Calculated properties

formula & space group & system & theory & result \\
\hline
ordered Mg0.6Zn0.4Se & I-4m2, No. 119 & +1% uniaxial strain along [110] & r2SCAN & volume 24.9 Å³ per atom \\
Ag2SeI4 & I4/m, No. 87 & on the lattice of Ag2TeI4 & PBEsol & static dielectric constant 12.1 \\